Calculated properties

compound & symmetry & theory & r2SCAN spin splitting at the valence band maximum [meV] & r²SCAN spin-splitting energy ΔE at the CBM [meV] & valley splitting at the valence band maximum (r2SCAN) [meV] \\
\hline
monoclinic ordered Hg$_{0.5}$Zn$_{0.5}$As$_{2}$ & C2 & r2SCAN with spin-orbit coupling & 101 & 37 & 101 \\